Formula, Space group, System, Functional, Remark, Formation energy [eV]
Ge7S3Se4, "Cm, no. 8", "neutral point defect v_Se (site 3 of 4), 42-atom supercell, elemental reference states", WC, doubtful: it includes the strain energy of another functional's geometry, 2.5
P2S6Th, "P42/m, no. 84", "neutral point defect v_S (2-fold site), 36-atom supercell, elemental reference states", r2SCAN meta-GGA, -, 1.3
HfZrTaS6, P312, "neutral S vacancy, 27-atom cell, from the pure elements", DFT-LDA, doubtful: it includes the strain energy of another functional's geometry, 3.5
LaPSZn, "R-3m, no. 166", "neutral point defect Zn_La, 32-atom supercell, elemental reference states", r2SCAN+D3(BJ), -, 4.9
rubidium carbodiimide (Rb2CN2), "C2/m, no. 12", "neutral point defect v_Rb, 35-atom supercell, elemental reference states", optB88-vdW, doubtful: it includes the strain energy of another functional's geometry, 3.0
ordered Ge2.75Si0.25C, "Pm, no. 6", "neutral point defect Si_i, 48-atom supercell, elemental reference states", AM05, doubtful: it includes the strain energy of another functional's geometry, 2.7
TaPt12Al3, P4/mmm, "neutral Pt-on-Al antisite (site 2 of 2), 32-atom cell, from the pure elements", r2SCAN+SOC, doubtful: it includes the strain energy of another functional's geometry, 3.1
Al2MnTi, "P4/mmm, no. 123", "neutral point defect Al_Mn, 32-atom supercell, elemental reference states", r2SCAN meta-GGA, -, 0.4
HfMoRhZr, "F-43m, no. 216", "neutral point defect v_Zr, 32-atom supercell, elemental reference states", DFT (PBEsol), -, 5.0
CdSe2TeZn2, "P3m1, no. 156", "neutral point defect v_Cd, 24-atom supercell, elemental reference states", r2SCAN meta-GGA, -, 3.1
Fe4MgMo, "F-43m, no. 216", "neutral point defect H_i, 24-atom supercell, elemental reference states", r2SCAN meta-GGA, doubtful, 0.2
AlCMoNb, "P63mc, no. 186", "neutral point defect v_Al, 32-atom supercell, elemental reference states", r2SCAN meta-GGA, doubtful, 2.7
ordered Cs1.5Rb0.5AgP, "Pm, no. 6", "neutral point defect Rb_Ag, 32-atom supercell, elemental reference states", HSE06 hybrid DFT, doubtful: it includes the strain energy of another functional's geometry, 1.8
ordered Zr0.875Ti0.125N, "P4/mmm, no. 123", "neutral point defect v_Zr (site 2 of 3), 32-atom supercell, elemental reference states", HSE06 hybrid DFT, doubtful: it includes the strain energy of another functional's geometry, 3.3
LaYCu2, P4/mmm, "neutral Y vacancy, 32-atom cell, from the pure elements", PET-OMat-S (machine-learned potential), -, 1.7
Al3GaIn2Sb6, "P-4m2, no. 115", "neutral point defect Sb_In, 24-atom supercell, elemental reference states", r2SCAN meta-GGA, -, 1.9